We ran LAK ΔSCF on r2SCAN geometries on an O atom (neighbours Ga at 1.96 Å (which has 4 O), In at 2.09 Å (5 O), In at 2.17 Å (5 O), Zn at 2.25 Å (5 O); 1.8 Å from the defect) at an O vacancy (charge +2; the missing O was bonded to 2 In and 1 Ga; nearest metals In at 2.0 Å, Ga at 2.1 Å, Ga at 2.5 Å, In at 2.7 Å and Ga at 3.3 Å) in amorphous InGaZnO$_{4}$ generated with a cooling rate of 3 K/ps (remark: not checked against measurements; a learned potential made the glass; without the cell's charged background, about 0.2 eV higher per unit of positive charge) and found that its O 1s chemical shift in binding energy, referenced to the average of all O sites in the defect-free film is 0.44 eV.
We ran PBEsol ΔSCF on r2SCAN+rVV10 geometries on a Cl atom (bonded to Ti, and to 2 Hf of the surface) of intact adsorbed TiCl4 on amorphous HfO2 with 6.7 F per nm² (coverage 0.84 per nm²) (remark: its lab check passed, but had no case like this; one small patch, and a learned potential made the glass; the surface is metastable, as it has a lower form; a bond of the surface opens) and found that its Cl 2p3/2 core-level binding energy (CLBE, from the surface's pre-adsorption vacuum level, aligned to one measured peak) is 204.67 eV.